r2SCAN+rVV10 predicts that MgZnTeS in No. 160 has an E_f of -1.04 eV per atom. r2SCAN gives Sc₃TeS in No. 11 an E_f of -1.31 eV per atom. rev-vdW-DF2 gives CaAg₂Se₂ in No. 164 an E_f of -0.85 eV per atom. r2SCAN predicts that Ti3Zn in P63/mmc has an E_f of -0.10 eV per atom.